DFT results

Calculations on CrAg2O2 in P-3m1 with r2SCAN+U yield an Im ε_inter at ħω = 3 eV of 3.2 and an Im ε_inter at ħω = 5 eV of 5.2.
Calculations on RuMnYSi2 in I-4m2 with r²SCAN yield an Im ε_inter at ħω = 3 eV of 13 and an Im ε_inter at ħω = 5 eV of 7.2.
Calculations on Ga3Co4Sc in P4/mmm with r²SCAN yield an Im ε_inter at ħω = 3 eV of 13 and an Im ε_inter at ħω = 5 eV of 12.
With r²SCAN, we obtain for Rh2SrGeSi in P4/nmm an Im ε_inter at ħω = 0.5 eV of 76, an Im ε_inter at ħω = 0.75 eV of 57, an Im ε_inter at ħω = 1 eV of 40, an Im ε_inter at ħω = 1.25 eV of 36, an Im ε_inter at ħω = 1.5 eV of 24 and an Im ε_inter at ħω = 2 eV of 9.7.